| crystal | symmetry | case | method | remark | result |
|---|---|---|---|---|---|
| Sn2BiSbTe5 | Cm | (010) face, t_film = 6.2 Å | TM | doubtful: it includes the strain energy of another functional's geometry | surface energy γ 0.18 J m-2 |
| KZrF5 | Immm | (100) surface, 10.4 Å film | GGA-PBEsol | - | ionization energy 7.94 eV |
| CaAgF4 | I4/mcm | Br on the F site (Br_{F}), 1-in-16 replacement | GGA-PBEsol | doubtful: it relaxed to a cell whose proportions differ from the given one's by over 8% | density of states N(E) averaged over approximately EF ± 0.4 eV 0.431 states/eV per atom |
| Pb3CdSeTe3 | Amm2 | (010) surface, 22.0 Å film | HISS | doubtful: it includes the strain energy of another functional's geometry | surface energy γ 0.37 J m-2 |